DFT results

| formula | symmetry | case | theory | result | experiment |
|---|---|---|---|---|---|
| KGa2F6 | No. 216 | - | r²SCAN | magnetic moment per atom 0.00 μB per atom | - |
| Bi6Sb3As | No. 160 | - | HSE06+D3 | atomic volume 30.4 Å3/atom | - |
| YZnSn | No. 194 | - | r²SCAN | ΔHf -0.69 eV per atom | - |
| NaInSeS | No. 160 | - | r2SCAN+rVV10 | shear modulus 31 GPa; Young's modulus (Y) 77 GPa | - |
| Ti7Ta | P-6m2 | - | r²SCAN | crystal density 6.14 g/cm^3; E_compound − E_competing phases 58 meV per atom; energy of cohesion 5.04 eV per atom; N(EF) 1.20 per eV per atom | - |
| AgCuO2 | No. 10 | - | r2SCAN+U | crystal density 6.68 g/cm^3; E_compound − E_competing phases 18 meV per atom; N(EF) 0.34 per eV per atom | - |
| TiV2Mo6 (2-1-11) surface | No. 162 | - | r²SCAN | E_vac − EF 4.61 eV | - |
| half-Heusler ZrCoBi | - | - | perturbation theory (r2SCAN) | ε∞ (AMSET input) 18.6 | - |
| Mg4P6ON12 | No. 217 | - | r²SCAN | atomic volume 11.5 Å3/atom | - |
| BaCaSi | No. 129 | - | rev-vdW-DF2 | crystal density 3.49 g/cm^3; E_compound − E_competing phases -29 meV per atom; N(EF) 0.03 per eV per atom | - |
| MgAl2GeAs4 | No. 31 | - | r²SCAN | atomic volume 23.8 Å3/atom | - |
| Mg6As3P | No. 164 | temperature: 900, bands: hse06, carriers: electrons, doping: 19 | perturbation theory (r2SCAN) | ε∞ (AMSET input) 8.6 | - |
| Zn2Ti3O8 | No. 159 | - | r2SCANh | ΔHf -2.82 eV per atom | - |
| TiGeO3 | No. 160 | - | MPB, on r2SCAN+rVV10 with the gap of HSE06 | smallest distance between the centers of two waveguides for 633 nm light 690 nm | - |
| AgFeGe2O6 | No. 15 | - | r2SCAN+U | atomic volume 12.1 Å3/atom | - |
| ZrRhSn | No. 190 | - | isotropic Eliashberg theory in r2SCAN | superconducting Tc within the isotropic approximation to Eliashberg theory 0.9 K | - |
| SnAs2S2 | No. 166 | - | rev-vdW-DF2 | ΔHf -0.26 eV per atom | - |
| Sc3HfTiN5 | R3m | - | GGA-PBEsol | magnetic moment per atom 0.00 μB per atom | - |
| CoSbTe | No. 10 | - | r²SCAN | bulk modulus K 96 GPa | - |
| ζ′-Au5Sn | - | - | r²SCAN | shear modulus 14 GPa; Young's modulus (Y) 42 GPa | Young's modulus 62 GPa (resonance) |
| CaCoTi2O6 | R3 | - | r2SCAN+U | ΔHf -2.96 eV per atom | - |
| Ba2Sc2SnS6 | No. 2 | - | r²SCAN | magnetic moment per atom 0.00 μB per atom | - |
| MgCdO2 | No. 166 | - | ensemble Monte Carlo (on r2SCAN's valleys corrected by HSE06) | electron drift mobility in the field direction from Monte Carlo simulation 360 cm2/V·s; average electron energy at 300 kV/cm 0.395 eV; average electron transit velocity for the first 50 nm traveled in a 300 kV/cm field 2.33 10⁷ cm/s; electron drift velocity under an applied field of 300 kV/cm 2.55 10⁷ cm/s | - |
| CaMnTeO6 | P312 | temperature: 300 | Boltzmann equation in PET-OMat, on a structure that the potential relaxed and DFT didn't | off-diagonal share of the lattice thermal conductivity at 300 K in an MLIP-based BTE calculation 2.13 %; fractional four-phonon scattering rate Γ4/Γ_tot of heat-carrying phonons at 300 K from the Boltzmann transport equation (BTE) using an ML interatomic potential 3.9 %; MLIP-BTE mean free path Λ50 at 50% thermal conductivity accumulation at 300 K 29.4 nm; a-axis lattice thermal conductivity at 300 K (BTE, machine-learned potential) 10.82 W/m·K; phononic thermal conductivity κph parallel to the crystallographic b axis at 300 K from the BTE with a machine learning potential (MLP) 10.82 W/m·K; c-axis lattice thermal conductivity at 300 K from the Boltzmann transport equation with a machine-learned potential 3.95 W/m·K | - |
| LiCu5AgBe3 | No. 99 | spin-orbit: if heavy | isotropic Eliashberg theory in r2SCAN | Tc from the isotropic Eliashberg equations using r2SCAN with any SOC correction applied 0.0 K | - |
| CsRb2GaOS2 | No. 14 | - | r²SCAN | theoretical band gap 3.27 eV | - |
| orthorhombic SrCuO2 | - | - | r2SCAN+U | theoretical Kane parameter Ep for the transition across the lowest direct bandgap 0.00 eV; theoretical energy of the absorption threshold above the fundamental gap 0.06 eV; birefringence (λ = 589 nm) 1.309; refractive index at a wavelength of 589 nm 2.68 | - |
| Sr2AlVO6 | No. 225 | - | r2SCAN+rVV10 | theoretical band gap 1.52 eV | - |
| MoO3 (10-10) surface | No. 176 | - | r²SCAN | surface energy σ 0.22 J m-2 | - |
| PtSnO4 (120) surface | No. 13 | - | r²SCAN | surface energy σ 1.69 J m-2 | - |
| Bi4Ti3O12 | Aea2 | - | r2SCAN with the gap of HSE06, with independent particles | imaginary part of the film's refractive index at 633 nm 0.00; thin-film refractive index (n) at λ = 633 nm 2.43 | - |
| wurtzite GaP | - | temperature: 900, bands: hse06, carriers: electrons, doping: 19 | AMSET without the carriers' screening of phonons (r2SCAN's bands fitted to HSE06's, with spin-orbit coupling) | AMSET thermopower at n = 10¹⁹ cm⁻³ and T = 900 K -532 μV/K; AMSET power factor at 900 K and optimal electron doping 132.6 μW/(cm K²); peak n-type thermoelectric power factor S²σ at 900 K along the most favorable axis, from AMSET 158.7 μW/(cm K²); AMSET n-type PF_best/PF_worst at 900 K and the optimal doping for the best axis 2.0; peak n-type ZT at 900 K with an assumed lattice thermal conductivity 3.50 | - |